DFT results

Formula, Case, Functional, Share of the assigned vibration in the band [%]
Q³ α-cristobalite SiO₂(101) surface (4.9 SiOH nm⁻²), "band of the bend of OH bonded to Hf and Si (mixed with the Si-O stretch of OH bonded to Si; bend of OH bonded to Si; the higher in wavenumber of 2 such; 2 modes per cell) at the reacting site before the step Hf-O-H* + GaMe3 → Hf-O-GaMe2* + CH4 (earlier: HfCl4 binds at O-H and loses Cl as HCl, then H2O replaces the grafted group's Cl with OH, releasing HCl (three times)), cell area 1.6 nm²", r2SCAN+rVV10, 36